Relaxed structures from a DFT study of the gas-phase ligand exchange GaF3 + GeH4 → GaHF2 + GeH3F

They can include metastable forms and fragments. Learned potentials proposed many of the starting structures.

The products' complex (3 F, 1 Ga, 1 Ge and 4 H atoms, singlet), relaxed in ωB97X-D3(BJ):
9
pbc="F F F"
Ga -0.903 -1.284 -0.714
F -0.257 -0.783 -2.276
F -0.893 0.584 0.107
F 0.476 -1.657 0.357
Ge 0.749 1.144 0.675
H 0.495 2.654 0.71
H 1.719 0.705 -0.408
H 0.916 0.531 2.057
H -2.301 -1.894 -0.508

The reactants' complex (3 F, 1 Ga, 1 Ge and 4 H atoms, singlet), relaxed in ωB97X-D3(BJ):
9
pbc="F F F"
Ga 0.613 0.363 1.406
F -0.925 -0.388 1.785
F 0.859 2.029 1.852
F 1.995 -0.685 1.209
Ge -0.558 -0.329 -1.278
H 0.002 -0.077 -2.678
H -2.017 0.08 -1.128
H -0.233 -1.718 -0.748
H 0.264 0.724 -0.42
